* Ta2C (space group P-3m1), vacancy-mediated migration of silicon, Ta-substitutional, in a pair with V_Ta, rich limits at Δμ_i = 0 or zero vacancy formation energy, whichever is reached first, without other compounds: PBEsol on r2SCAN geometries (remark: the same calculation in r2SCAN missed its lab check; diffusion in real samples may be far faster) activation energy of diffusion with equilibrium vacancies (Ta-rich) 8.31 eV, activation energy of diffusion with equilibrium vacancies (C-rich) 7.31 eV
* TiRu (space group Pm-3m), vacancy-mediated migration of aluminum, Ru-substitutional, in a pair with V_Ru, rich limits at Δμ_i = 0 or zero vacancy formation energy, whichever is reached first, without other compounds: PBEsol on r2SCAN geometries (remark: the same calculation in r2SCAN missed its lab check; a structure wasn't relaxed in its final electronic state; an upper bound; diffusion in real samples may be far faster) activation energy of diffusion with equilibrium vacancies (Ru-rich) 6.89 eV, activation energy of diffusion with equilibrium vacancies (Ti-rich) 5.38 eV
* ZrB2 (space group P6/mmm), vacancy-mediated migration of nickel, Zr-substitutional, in a pair with V_Zr, rich limits at Δμ_i = 0 or zero vacancy formation energy, whichever is reached first, without other compounds: optB86b-vdW on r2SCAN geometries (remark: the same calculation in r2SCAN missed its lab check; may not be converged with the cell's size; an upper bound; a lower path may be missing; diffusion in real samples may be far faster) activation energy of diffusion with equilibrium vacancies (Zr-rich) 9.53 eV, activation energy of diffusion with equilibrium vacancies (B-rich) 6.37 eV
* AlRu (space group Pm-3m), vacancy-mediated migration of tin, Al-substitutional, in a pair with V_Al, rich limits at Δμ_i = 0 or zero vacancy formation energy, whichever is reached first, without other compounds: PBEsol on r2SCAN geometries (remark: the same calculation in r2SCAN missed its lab check; a structure wasn't relaxed in its final electronic state; the vacancy wasn't relaxed in its final electronic state; diffusion in real samples may be far faster) activation energy of diffusion with equilibrium vacancies (Ru-rich) 5.58 eV, activation energy of diffusion with equilibrium vacancies (Al-rich) 6.83 eV
* TiSi2 (space group Fddd), vacancy-mediated migration of platinum, replacing silicon, paired with a vacancy on the Si sublattice, a shortest and c longest axis, rich limits from elemental solids or vacancy formation energy falling to zero, secondary compounds ignored: PBEsol on r2SCAN geometries (remark: the same calculation in r2SCAN missed its lab check; an upper bound; diffusion in real samples may be far faster) activation energy of diffusion with equilibrium vacancies (Ti-rich) 2.18 eV, activation energy of diffusion with equilibrium vacancies (Si-rich) 3.18 eV
* Hf (space group P6_3/mmc), vacancy-mediated migration of cobalt, substitutional on the Hf site, paired with V_Hf: PBEsol on r2SCAN geometries (remark: the same calculation in r2SCAN missed its lab check on differences between solutes; a lower path may be missing; may be too low, as another hop didn't converge) activation energy of diffusion with equilibrium vacancies 3.04 eV, activation energy of diffusion at a fixed vacancy concentration 0.68 eV
* TiN (space group Fm-3m), Co migration by the vacancy mechanism, on N's site, paired with a vacancy of N, rich limits set by the pure elements or spontaneous vacancies, ignoring other compounds: DFT (r2SCAN) (remark: this method missed its lab check; diffusion in real samples may be far faster) activation energy of diffusion with equilibrium vacancies (Ti-rich) 2.64 eV, activation energy of diffusion with equilibrium vacancies (N-rich) 4.85 eV
* Nb4N3 (space group I4/mmm), Cu migration by the vacancy mechanism, on Nb's site, paired with a vacancy of Nb, rich limits set by the pure elements or spontaneous vacancies, ignoring other compounds: RPBE on r2SCAN geometries (remark: the same calculation in r2SCAN missed its lab check; diffusion in real samples may be far faster) activation energy of diffusion with equilibrium vacancies (Nb-rich) 4.45 eV, activation energy of diffusion with equilibrium vacancies (N-rich) 3.07 eV
* HfN (space group Fm-3m), Hf migration by the vacancy mechanism, self-diffusion, rich limits set by the pure elements or spontaneous vacancies, ignoring other compounds: DFT (r2SCAN) (remark: this method missed its lab check; diffusion in real samples may be far faster) activation energy of diffusion with equilibrium vacancies (Hf-rich) 5.63 eV, activation energy of diffusion with equilibrium vacancies (N-rich) 4.74 eV
* Ir (space group Fm-3m), vacancy-mediated migration of lithium, substitutional on the Ir site, paired with V_Ir: optB86b-vdW on r2SCAN geometries (remark: the same calculation in r2SCAN missed its lab check on differences between solutes) activation energy of diffusion with equilibrium vacancies 4.13 eV, activation energy of diffusion at a fixed vacancy concentration 2.38 eV
* TiB2 (space group P6/mmm), Ni migration by the vacancy mechanism, on Ti's site, paired with a vacancy of Ti, rich limits set by the pure elements or spontaneous vacancies, ignoring other compounds: DFT (r2SCAN) (remark: this method missed its lab check; may not be converged with the cell's size; an upper bound; diffusion in real samples may be far faster) activation energy of diffusion with equilibrium vacancies (Ti-rich) 9.86 eV, activation energy of diffusion with equilibrium vacancies (B-rich) 6.49 eV
* AlNi (space group Pm-3m), vacancy-mediated migration of sodium, Ni-substitutional, in a pair with V_Ni, rich limits at Δμ_i = 0 or zero vacancy formation energy, whichever is reached first, without other compounds: optB86b-vdW on r2SCAN geometries (remark: the same calculation in r2SCAN missed its lab check; an upper bound; diffusion in real samples may be far faster) activation energy of diffusion with equilibrium vacancies (Ni-rich) 3.52 eV, activation energy of diffusion with equilibrium vacancies (Al-rich) 2.46 eV
* VN (space group P-6m2), Al migration by the vacancy mechanism, on V's site, paired with a vacancy of V, rich limits set by the pure elements or spontaneous vacancies, ignoring other compounds: optB86b-vdW on r2SCAN geometries (remark: the same calculation in r2SCAN missed its lab check; a structure wasn't relaxed in its final electronic state; diffusion in real samples may be far faster) activation energy of diffusion with equilibrium vacancies (V-rich) 6.79 eV, activation energy of diffusion with equilibrium vacancies (N-rich) 4.06 eV
* TaSi2 (space group P6222), Ag migration by the vacancy mechanism, on Ta's site, paired with a vacancy of Ta, rich limits set by the pure elements or spontaneous vacancies, ignoring other compounds: PBEsol on r2SCAN geometries (remark: the same calculation in r2SCAN missed its lab check; an upper bound; a lower path may be missing; diffusion in real samples may be far faster) activation energy of diffusion with equilibrium vacancies (Ta-rich) 8.69 eV, activation energy of diffusion with equilibrium vacancies (Si-rich) 6.94 eV
* TiAl3 (space group I4/mmm), Sn migration by the vacancy mechanism, on Al's site, paired with a vacancy of Al, rich limits set by the pure elements or spontaneous vacancies, ignoring other compounds: RPBE on r2SCAN geometries (remark: the same calculation in r2SCAN missed its lab check; an upper bound; diffusion in real samples may be far faster) activation energy of diffusion with equilibrium vacancies (Ti-rich) 2.36 eV, activation energy of diffusion with equilibrium vacancies (Al-rich) 2.88 eV
* ZrC (space group Fm-3m), vacancy-mediated migration of ruthenium, Zr-substitutional, in a pair with V_Zr, rich limits at Δμ_i = 0 or zero vacancy formation energy, whichever is reached first, without other compounds: optB86b-vdW on r2SCAN geometries (remark: the same calculation in r2SCAN missed its lab check; a lower resting form isn't counted; a lower path may be missing; diffusion in real samples may be far faster) activation energy of diffusion with equilibrium vacancies (Zr-rich) 10.42 eV, activation energy of diffusion with equilibrium vacancies (C-rich) 9.23 eV
* Cu (space group Fm-3m), vacancy-mediated migration of ruthenium, substitutional on the Cu site, paired with V_Cu: RPBE on r2SCAN geometries (remark: the same calculation in r2SCAN missed its lab check on differences between solutes) activation energy of diffusion with equilibrium vacancies 2.12 eV, activation energy of diffusion at a fixed vacancy concentration 1.15 eV
* Ta4N3 (space group I4/mmm), Al migration by the vacancy mechanism, an ordered alloy, on Ta's site, paired with a vacancy of Ta, rich limits set by the pure elements or spontaneous vacancies, ignoring other compounds: RPBE on r2SCAN geometries (remark: the same calculation in r2SCAN missed its lab check; diffusion in real samples may be far faster) activation energy of diffusion with equilibrium vacancies (Ta-rich) 3.71 eV, activation energy of diffusion with equilibrium vacancies (N-rich) 3.62 eV
* TiC (space group Fm-3m), vacancy-mediated migration of silver, C-substitutional, in a pair with V_C, rich limits at Δμ_i = 0 or zero vacancy formation energy, whichever is reached first, without other compounds: RPBE on r2SCAN geometries (remark: the same calculation in r2SCAN missed its lab check; diffusion in real samples may be far faster) activation energy of diffusion with equilibrium vacancies (Ti-rich) 2.69 eV, activation energy of diffusion with equilibrium vacancies (C-rich) 3.19 eV
* TaN (space group P-6m2), vacancy-mediated migration of nickel, N-substitutional, in a pair with V_N, rich limits at Δμ_i = 0 or zero vacancy formation energy, whichever is reached first, without other compounds: RPBE on r2SCAN geometries (remark: the same calculation in r2SCAN missed its lab check; may not be converged with the cell's size; diffusion in real samples may be far faster) activation energy of diffusion with equilibrium vacancies (Ta-rich) 4.14 eV, activation energy of diffusion with equilibrium vacancies (N-rich) 6.03 eV
* CoSi2 (space group Fm-3m), Cu migration by the vacancy mechanism, on Si's site, paired with a vacancy of Si, rich limits set by the pure elements or spontaneous vacancies, ignoring other compounds: DFT (r2SCAN) (remark: this method missed its lab check; a structure wasn't relaxed in its final electronic state; diffusion in real samples may be far faster) activation energy of diffusion with equilibrium vacancies (Co-rich) 3.04 eV, activation energy of diffusion with equilibrium vacancies (Si-rich) 3.66 eV
* TaC (space group Fm-3m), vacancy-mediated migration of copper, C-substitutional, in a pair with V_C, rich limits at Δμ_i = 0 or zero vacancy formation energy, whichever is reached first, without other compounds: optB86b-vdW on r2SCAN geometries (remark: the same calculation in r2SCAN missed its lab check; diffusion in real samples may be far faster) activation energy of diffusion with equilibrium vacancies (Ta-rich) 2.79 eV, activation energy of diffusion with equilibrium vacancies (C-rich) 3.39 eV
* Os (space group P6_3/mmc), vacancy-mediated migration of molybdenum, substitutional on the Os site, paired with V_Os: optB86b-vdW on r2SCAN geometries (remark: the same calculation in r2SCAN missed its lab check on differences between solutes) activation energy of diffusion with equilibrium vacancies 6.41 eV, activation energy of diffusion at a fixed vacancy concentration 3.10 eV
* WSi2 (space group I4/mmm), vacancy-mediated migration of lithium, Si-substitutional, in a pair with V_Si, rich limits at Δμ_i = 0 or zero vacancy formation energy, whichever is reached first, without other compounds: DFT (r2SCAN) (remark: this method missed its lab check; may not be converged with the cell's size; diffusion in real samples may be far faster) activation energy of diffusion with equilibrium vacancies (W-rich) 2.57 eV, activation energy of diffusion with equilibrium vacancies (Si-rich) 3.03 eV
* Ti2N (space group P4_2/mnm), vacancy-mediated migration of nickel, Ti-substitutional, in a pair with V_Ti, rich limits at Δμ_i = 0 or zero vacancy formation energy, whichever is reached first, without other compounds: RPBE on r2SCAN geometries (remark: the same calculation in r2SCAN missed its lab check; diffusion in real samples may be far faster) activation energy of diffusion with equilibrium vacancies (Ti-rich) 5.18 eV, activation energy of diffusion with equilibrium vacancies (N-rich) 3.41 eV
* MoN (space group Pnma), vacancy-mediated migration of cobalt, on the Mo site, paired with a V_Mo, axes b < c < a, rich limits from the pure elements or spontaneous vacancy formation, competing phases ignored: DFT (r2SCAN) (remark: this method missed its lab check; the perfect host can distort, which makes this less sure; diffusion in real samples may be far faster) activation energy of diffusion with equilibrium vacancies (Mo-rich) 3.29 eV, activation energy of diffusion with equilibrium vacancies (N-rich) 2.27 eV
* NbN (space group P-6m2), vacancy-mediated migration of cobalt, N-substitutional, in a pair with V_N, rich limits at Δμ_i = 0 or zero vacancy formation energy, whichever is reached first, without other compounds: optB86b-vdW on r2SCAN geometries (remark: the same calculation in r2SCAN missed its lab check; a lower path may be missing; diffusion in real samples may be far faster) activation energy of diffusion with equilibrium vacancies (Nb-rich) 3.76 eV, activation energy of diffusion with equilibrium vacancies (N-rich) 6.44 eV
* Ti5Si3 (space group P6_3/mcm), vacancy-mediated migration of aluminum, Ti-substitutional, in a pair with V_Ti, rich limits at Δμ_i = 0 or zero vacancy formation energy, whichever is reached first, without other compounds: optB86b-vdW on r2SCAN geometries (remark: the same calculation in r2SCAN missed its lab check; diffusion in real samples may be far faster) activation energy of diffusion with equilibrium vacancies (Ti-rich) 5.13 eV, activation energy of diffusion with equilibrium vacancies (Si-rich) 3.89 eV
* Zr (space group P6_3/mmc), vacancy-mediated migration of silver, substitutional on the Zr site, paired with V_Zr: RPBE on r2SCAN geometries (remark: the same calculation in r2SCAN missed its lab check on differences between solutes) activation energy of diffusion with equilibrium vacancies 2.69 eV, activation energy of diffusion at a fixed vacancy concentration 0.64 eV
* MoC (space group P-6m2), vacancy-mediated migration of copper, C-substitutional, in a pair with V_C, rich limits at Δμ_i = 0 or zero vacancy formation energy, whichever is reached first, without other compounds: optB86b-vdW on r2SCAN geometries (remark: the same calculation in r2SCAN missed its lab check; diffusion in real samples may be far faster) activation energy of diffusion with equilibrium vacancies (Mo-rich) 3.23 eV, activation energy of diffusion with equilibrium vacancies (C-rich) 3.68 eV
* Ta (space group Im-3m), vacancy-mediated migration of ruthenium, substitutional on the Ta site, paired with V_Ta: optB86b-vdW on r2SCAN geometries (remark: the same calculation in r2SCAN missed its lab check on differences between solutes) activation energy of diffusion with equilibrium vacancies 4.75 eV, activation energy of diffusion at a fixed vacancy concentration 1.57 eV
* AlTi2N (space group P6_3/mmc), vacancy-mediated migration of cobalt, substitutional on the Al site, paired with V_Al: DFT (r2SCAN) (remark: this method missed its lab check; diffusion in real samples may be far faster) activation energy of diffusion with equilibrium vacancies (against bulk Al) 4.13 eV